Relaxed structures from a DFT study of the etch step (*N)3Si(NH2) + HF(g) → (*N)2SiF(NH2) + *NH (HF breaking the Si-N back bond) on amorphous Si3N4 with 4.3 NH2 and 4.3 NH per nm²

They can include metastable forms, forms that only their symmetry keeps from distorting, and reference structures, such as a clean host or a free molecule. Many lattices were held, and may come from another functional. Learned potentials proposed many of the starting structures, and made any amorphous part.

A slab (28 H, 46 N and 31 Si atoms), relaxed in r2SCAN+rVV10 with the first 39 atoms held:
105
Lattice="10.7284 0 0 0.5929 10.8538 0 0 0 25" pbc="T T F"
H 2.188 4.547 6
H 5.754 2.33 6.18
H 10.494 4.261 6.169
H 3.997 7.335 6.398
H 6.981 8.052 6.418
H 3.483 2.948 6.589
H 6.258 10.457 6.727
H 5.228 4.859 6.786
Si 1.007 4.577 6.898
H 1.956 8.568 7.009
H 10.335 1.802 7.179
N 3.734 6.919 7.282
Si 5.192 1.868 7.478
N 3.711 2.662 7.536
N 8.811 6.255 7.483
H 2.967 10.382 7.474
N 5.474 0.144 7.553
H 8.732 0.884 7.606
H 11.187 8.916 7.608
N 0.959 6.191 7.706
Si 7.428 7.49 7.714
N 8.138 0.096 7.828
Si 4.791 5.75 7.882
Si 2.231 7.385 7.867
N 10.335 8.554 8.019
N 1.193 3.546 8.275
Si 10.277 6.88 8.401
N 3.258 10.443 8.433
Si 10.619 2.415 8.501
N 6.178 6.616 8.522
Si 6.697 0.455 8.707
N 6.376 2.136 8.839
Si 2.889 3.427 8.774
Si 9.291 9.658 8.783
Si 8.696 4.95 8.914
N 7.897 8.588 8.904
N 9.094 3.269 8.985
N 3.942 4.813 9.137
N 2.371 7.853 9.543
Si 2.26 0.794 9.617
N 0.538 1.137 9.563
Si 3.485 9.261 9.628
Si 7.496 3.029 9.837
N 9.804 5.96 9.787
N 7.273 4.74 9.89
N 3.077 2.26 9.995
N 4.979 8.625 10
Si 6.639 8.915 10.04
Si 6.424 6.199 10.215
N 7.1 10.53 10.343
N 9.643 10.52 10.315
Si 3.917 5.1 10.822
N 3.424 10.557 10.808
Si 10.522 0.268 10.898
Si 1.96 7.069 11.1
N 7.043 7.586 11.094
N 2.291 5.348 11.264
N 5.013 6.285 11.251
Si 10.039 5.741 11.45
N 7.788 2.459 11.457
Si 8.422 10.338 11.51
Si 3.653 2.448 11.618
N 4.631 3.794 11.594
Si 4.694 7.945 11.615
N 0.963 9.682 11.609
N 10.531 4.111 11.831
N 11.106 7.056 11.758
N 3.03 7.993 12.144
N 4.74 1.268 12.236
N 10.479 1.353 12.271
Si 9.434 2.773 12.276
Si 4.377 10.705 12.261
Si 1.47 4.263 12.396
Si 10.634 8.577 12.421
N 8.956 8.863 12.376
Si 6.447 1.774 12.541
H 5.08 4.029 12.474
N 8.726 6.018 12.512
Si 7.92 7.504 12.54
N 2.224 2.695 12.577
N 5.262 9.276 12.585
Si 2.141 9.368 12.838
N 7.384 0.39 12.898
Si 1.27 1.4 13.223
H 8.589 5.318 13.234
N 2.942 10.831 13.316
H 5.755 9.114 13.459
H 7.848 10.669 13.72
N 6.192 2.852 13.843
N 8.999 3.202 13.908
N 0.855 8.815 13.875
N 1.62 4.984 13.952
N 7.031 7.63 14.03
H 1.311 5.941 14.052
H 6.898 3.487 14.182
H 6.391 6.871 14.242
H 8.543 2.448 14.412
H 5.341 2.821 14.38
H 9.848 3.417 14.425
H 0.959 8.15 14.629
H 1.346 4.421 14.747
N 0.788 1.844 14.828
H 7.619 7.785 14.841
H 10.751 1.282 15.186
H 1.555 1.768 15.488
